DFT results

## Be5Se3S2 (space group No. 36)
DFT (r2SCAN) results
high-frequency dielectric constant ε∞ (r2SCAN): 5.37

## CaKCl3 (space group No. 148)
DFT (r2SCAN) results
high-frequency dielectric constant ε∞ (r2SCAN): 2.40